According to LC-ωPBE-D3(BJ)/SMD//B3LYP-D4 with no outer waters, the aqueous half-reaction [MnO3(OH)] + H⁺ + e⁻ ⇌ [MnO2(OH)2] (remark: the same calculation in ωB97M-V/SMD missed its lab check; the method's mean absolute error on like measurements is 0.44 V) has an E° vs SHE of 1.96 V.

At the ωB97M-V/SMD//B3LYP-D4 with 12 explicit outer waters level, the aqueous half-reaction [TeOF5]⁻ + 2 H⁺ + 2 e⁻ ⇌ [TeF5(H2O)]⁻ (remark: the method's mean absolute error on like measurements is 0.19 V) shows an E° vs SHE of 1.29 V.